Computed values

When titanium (Ti) (space group P6/mmm, no. 191) (uniaxially strained by +1% along [11-20], zero transverse strain) is calculated with GFN1-xTB (tight binding), the softest optical mode frequency at q = 0 (negative if unstable) is -37.64 cm^-1. When HgNPSi (space group P3m1, no. 156) (-1.5% uniaxial deformation along [11-20]) is calculated with DFT (PBE), the softest optical mode frequency at q = 0 (negative if unstable) is 60.95 cm^-1. We ran GFN1-xTB (tight binding) on lonsdaleite germanium (ε_biax = -2% in the (0001) plane) and found that its softest optical mode frequency at q = 0 (negative if unstable) is 46.09 cm^-1. When CoAl4 (space group R-3m) is calculated with SevenNet-0 (machine-learned potential), the softest optical mode frequency at q = 0 (negative if unstable) is 53.95 cm^-1. When CoMnNi5Os (space group Pmm2, no. 25) is calculated with MACE-MPA-0 (machine-learned potential), the softest optical mode frequency at q = 0 (negative if unstable) is 122.3 cm^-1. When defect chalcopyrite zinc gallium telluride (space group I-4, no. 82) is calculated with DFT (PBEsol), the softest optical mode frequency at q = 0 (negative if unstable) is 57.50 cm^-1. We ran optB88-vdW on rutile-type ruthenium oxide (+0.5% uniaxial deformation along [001]) and found that its softest optical mode frequency at q = 0 (negative if unstable) is 164.4 cm^-1. We ran DFT (PBEsol) on cadmium metagermanate (CdGeO3) (space group R-3c, no. 167) (ε_biax = -1% in the (0001) plane) and found that its softest optical mode frequency at q = 0 (negative if unstable) is 51.05 cm^-1. When wurtzite aluminium antimonide (-2.25% (10-10) biaxial strain, out-of-plane dimension fixed) is calculated with DFT (PBEsol), the softest optical mode frequency at q = 0 (negative if unstable) is 35.37 cm^-1. When Ga2CS (space group P3m1) is calculated with DFT (PBEsol), the softest optical mode frequency at q = 0 (negative if unstable) is 96.87 cm^-1. When a sheet of BiSbSe3 is calculated with MACE-MPA-0+D3(BJ) (machine-learned potential), the softest optical mode frequency at q = 0 (negative if unstable) is 47.76 cm^-1. We ran PBE+D3(BJ) on BiSbS2I2 (space group Pmn21) (+1.5% uniaxial strain along [100]) and found that its softest optical mode frequency at q = 0 (negative if unstable) is 28.62 cm^-1.